Calculated properties

- Ni2 Y3 Zn4 [#12]: r2SCAN CIE L* 82, a* 1, b* (CIELAB color) 2, C*ab 2
- Cd1 Lu1 Ni4 [#216]: r2SCAN mean Lu Bader volume 13.2 Å3, mean Ni Bader volume 13.1 Å3, mean Cd Bader volume 16.6 Å3
- Ag1 F5 Ge1 [#15]: r2SCAN elastic modulus c11 74.8 GPa, elastic modulus c12 20.1 GPa, elastic modulus c13 53.5 GPa, elastic modulus c22 37.4 GPa, elastic modulus c23 24.9 GPa, elastic modulus c33 79.6 GPa
- Al1 Sc3 Zr2 [#65]: r2SCAN CIE L* 80, a* 2, b* (CIELAB color) 4, C*ab 5